DFT results

Task: estimate the ωB97M-V//r²SCAN+rVV10 result for H2 adsorbed on amorphous TiO2 with 4.1 OH per nm², carrying the product of O-H* + MoOCl4 → O-MoOCl3* + HCl (1.46 nm² cell) (remark: not checked against measurements; one patch of a glass that a learned potential made).
Answer: molecular ΔE_ads (negative for binding) -0.08 eV

Q: What does rev-vdW-DF2//r²SCAN+rVV10 give for hydridodimethylaluminium adsorbed on amorphous SiO2 with 4.1 OH per nm² (1.45 nm² cell) (remark: not checked against measurements; one patch of a glass that a learned potential made; the slab has a lower form)?
A: The molecular ΔE_ads (negative for binding) is -1.20 eV.

Q: What does optB88-vdW//r²SCAN+rVV10 give for methoxo(methyl)bis(methylcyclopentadienyl)hafnium adsorbed on hydrogen-terminated 4H-SiC(0001) surface with one H bonded to each topmost Si (0.98 nm² cell) (remark: not checked against measurements; on the hexagonally stacked one of this polytype's two terraces)?
A: The molecular ΔE_ads (negative for binding) is -0.85 eV.

Task: estimate the r²SCAN+rVV10 result for tricarbonyl(2,3-dimethylbutadiene)ruthenium adsorbed on amorphous InGaZnO4 with 6.9 OH per nm² (1.16 nm² cell) (remark: not checked against measurements; one patch of a glass that a learned potential made; the slab has a lower form).
Answer: molecular ΔE_ads (negative for binding) -0.93 eV